First-principles data

Compound	System	Method	Remark	Result
aqueous conversion of [WO2(HPO4)(H2PO4)(OH)(H2O)]²⁻ (distorted octahedral, singlet, ligand bound by 2 phosphoryl O, protonated at phosphoryl O ×3) to [WO2(HPO4)2]²⁻ (octahedral, singlet, ligand bound by 4 phosphoryl O, protonated at phosphoryl O ×2)	balanced by liquid water; ligand, in any protonation state: phosphate	r²SCAN-D4/SMD//B3LYP-D4 with no outer waters	not checked against measurements	change in standard Gibbs free energy at 25 °C 11.0 kJ/mol
amorphous SiO₂ with 4.1 OH per 100 Å² of surface	trimethoxy(phenyl)silane adsorbed, 1.45 nm² cell	ωB97M-V//r²SCAN+rVV10	not checked against measurements; one patch of a glass that a learned potential made; the slab has a lower form	molecular adsorption energy, E(surface + molecule) − E(surface) − E(molecule) -1.53 eV